Simulation summary

We ran HSE06 on RuIrO4 in I41md and found that its atomic volume is 10.3 Å3/atom. We ran PBEsol on an iron substitutional on palladium (Fe(Pd)) in CsCl-type InPd (x_Fe = 12.5%) and found that its cell parameter a is 3.234 Å, its average distance from the dopant site to its 8 nearest neighbors is 2.770 Å and its relative change in mean atomic volume is -1.192 %.